(001) Ta2RuSi2 surface (C2/m, No. 12), slab thickness = 7.9 Å
functional: hybrid DFT (HSE06)
remark: doubtful: it includes the strain energy of another functional's geometry
surface formation energy: 2.9 J/m2

(001) TaNi6Cu5 surface (P2/m, No. 10), slab thickness = 18.4 Å
functional: DFT (PBEsol)
surface formation energy: 1.9 J/m2